First-principles data

A15 trichromium silicide, -3% biaxial strain in the (111) plane | DFT (r2SCAN) (remark: doubtful) | E_strain: 35.73 meV per atom
L12 FePd₃, +4.5% biaxial strain in the (110) plane, other dimensions held | SevenNet-l3i5 (machine-learned potential) | E_strain: 77.00 meV per atom | average in-plane stress (tensile positive): 17.42 GPa
B₃As₂Sb (Imm2, orthorhombic), -1.5% uniaxial strain along [010] | DFT (PBEsol) | E_strain: 2.972 meV per atom | axial stress under uniaxial loading (tensile positive): -4.234 GPa
Sc₃AlN₄ (Cmmm, orthorhombic), -1.5% biaxial strain in the (001) plane, other dimensions held | DFT (PBEsol) | E_strain: 8.510 meV per atom | average in-plane stress (tensile positive): -8.828 GPa
Li2CdSiSe2STe (Cm), +2.4% biaxial strain in the (001) plane, other dimensions held | DFT (r2SCAN) | E_strain: 7.693 meV per atom | average in-plane stress (tensile positive): 1.993 GPa
Al4N3P (P-43m), +1.5% biaxial strain in the (001) plane | PET-MAD-S 1.6 (machine-learned potential) | E_strain: 4.515 meV per atom | average in-plane stress (tensile positive): 3.726 GPa
Ti₂Pt₂Ni₂InAl (P4̄m2, tetragonal), +0.5% uniaxial strain along [001] | SevenNet-0 (machine-learned potential) | E_strain: 0.045 meV per atom | axial stress under uniaxial loading (tensile positive): 0.197 GPa
CsCl-type potassium hydride, +1.2% biaxial strain in the (001) plane | DFT (PBEsol) | E_strain: 0.701 meV per atom | average in-plane stress (tensile positive): 0.622 GPa
HfZr₂SiC₄ (P3m1, trigonal), +1.5% biaxial strain in the (11-20) plane, other dimensions held | DFT-LDA | E_strain: 7.728 meV per atom | average in-plane stress (tensile positive): 5.597 GPa
CdSiPBi (I212121), +2.4% uniaxial strain along [010] | CAM-B3LYP | E_strain: 3.064 meV per atom | axial stress under uniaxial loading (tensile positive): 1.577 GPa
tetragonal zircon BiVO4 (I41/amd), +1.5% uniaxial strain along [001] | DFT (r2SCAN) | E_strain: 2.055 meV per atom | axial stress under uniaxial loading (tensile positive): 3.116 GPa
Sr2OPo (P4/nmm), +1.5% shear strain between [001] and [110] | mBEEF | E_strain: 0.281 meV per atom | tangential stress: 0.214 GPa
B2 NiMn (Pm3̄m, cubic), +1.6% uniaxial strain along [110] | MEAM (force field) | E_strain: -3.589 meV per atom | axial stress under uniaxial loading (tensile positive): -2.344 GPa
CsRb₂BiF₆ (R3, rhombohedral), +0.5% biaxial strain in the (0001) plane | PET-MAD-S 1.6 (machine-learned potential) | E_strain: 0.155 meV per atom | average in-plane stress (tensile positive): 0.220 GPa
CaBiS₂Br (C2/m, monoclinic), +2% biaxial strain in the (010) plane | WC | E_strain: 4.270 meV per atom | average in-plane stress (tensile positive): 1.225 GPa
CSi₃ (P6̄m2, hexagonal), +1.5% biaxial strain in the (0001) plane | MEAM (force field) | E_strain: 8.851 meV per atom | average in-plane stress (tensile positive): 6.110 GPa
Li₂MgHgF₆ (R3, rhombohedral), +2% uniaxial strain along [0001] | MACE-MPA-0 (machine-learned potential) | E_strain: 0.875 meV per atom | axial stress under uniaxial loading (tensile positive): 1.152 GPa
Ga₄Al₃PAs₆ (R3m, rhombohedral), +1.5% uniaxial strain along [0001] | DFT (PBEsol) | E_strain: 2.039 meV per atom | axial stress under uniaxial loading (tensile positive): 1.946 GPa
Sc₂InAlN₄ (Pm, monoclinic), +1.5% biaxial strain in the (010) plane, other dimensions held | DFT (r2SCAN) | E_strain: 5.835 meV per atom | average in-plane stress (tensile positive): 4.798 GPa
Cd₄Zn₃S₆Se (R3m, rhombohedral), +1% biaxial strain in the (0001) plane | Stillinger-Weber (force field) | E_strain: 2.083 meV per atom | average in-plane stress (tensile positive): 1.440 GPa
Ba₂PbF₆ (Immm, orthorhombic), +1.6% biaxial strain in the (010) plane, other dimensions held | DFT (r2SCAN) | E_strain: 4.359 meV per atom | average in-plane stress (tensile positive): 2.219 GPa
2H-barium nickel trioxide (P6₃/mmc, hexagonal), -3% uniaxial strain along [0001] | DFT (r2SCAN) | E_strain: 10.28 meV per atom | axial stress under uniaxial loading (tensile positive): -8.420 GPa
β-lithium aluminide, +1.5% biaxial strain in the (110) plane | PET-MAD-S 1.6 (machine-learned potential) | E_strain: 2.452 meV per atom | average in-plane stress (tensile positive): 1.649 GPa
Br₂ICl (C2/m, monoclinic), +3% biaxial strain in the (001) plane | r²SCAN+D3(BJ) (remark: doubtful: it relaxed to a cell whose proportions differ from the given one's by over 8%) | E_strain: 2.683 meV per atom | average in-plane stress (tensile positive): 0.418 GPa
zinc-blende boron monophosphide, -2.4% uniaxial strain along [001] | DFT (PBEsol) | E_strain: 6.555 meV per atom | axial stress under uniaxial loading (tensile positive): -7.478 GPa
mercury(II) telluride (P3₂21, trigonal), +1.2% shear strain between [11-20] and [0001] | DFT (PBEsol) | E_strain: 0.247 meV per atom | tangential stress: 0.221 GPa
Ag₂TeI₄ (I4/m, tetragonal), -1.6% biaxial strain in the (100) plane | DFT (PBEsol) | E_strain: 1.649 meV per atom | average in-plane stress (tensile positive): -0.480 GPa
ε-dititanium nitride (P4₂/mnm, tetragonal), -1.5% uniaxial strain along [110] | PET-OMat-S (machine-learned potential) | E_strain: 3.188 meV per atom | axial stress under uniaxial loading (tensile positive): -5.414 GPa
SiGe₃O₈ (P4̄, tetragonal), +1.2% biaxial strain in the (001) plane | DFT (PBEsol) | E_strain: 0.508 meV per atom | average in-plane stress (tensile positive): 0.435 GPa
rock-salt ZnO (Fm-3m), -0.75% biaxial strain in the (110) plane | PET-OMAD-S (machine-learned potential) | E_strain: 1.046 meV per atom | average in-plane stress (tensile positive): -2.304 GPa
gamma-GaSe (R3m), +0.8% uniaxial strain along [1-100] | MACE-MPA-0+D3(BJ) (machine-learned potential) | E_strain: 0.384 meV per atom | axial stress under uniaxial loading (tensile positive): 0.625 GPa
SnSi3 (P3m1), +1.5% biaxial strain in the (0001) plane | GFN1-xTB (tight binding) | E_strain: 4.487 meV per atom | average in-plane stress (tensile positive): 1.999 GPa